Ga$_{5}$AgS$_{8}$ in F$\bar{4}$3m, No. 216
functional: DFT-r2SCAN
theoretical density: 4.389 g/cc
mean nearest-neighbor separation: 2.377 Å
cell parameter a: 10.26 Å
mean first-shell distance at the Ga site: 2.457 Å

CuAlSnSe4 in I-4, +1% biaxial strain in the (001) plane
functional: DFT-PBEsol
wavenumber of the lowest-lying optical phonon at the Brillouin zone centre (negative if imaginary): 64.27 cm^-1

Mo$_{2}$RuAl in Immm, No. 71
functional: MACE-MPA-0 (machine-learned potential)
formation energy from the elements: -0.29 eV/atom

Ba$_{2}$AgCu in R3m, No. 160, -3% (11$\bar{2}$0) biaxial strain
functional: DFT-PBEsol
remark: without LO-TO splitting
maximum zone-center phonon frequency (no LO-TO splitting): 163 cm^-1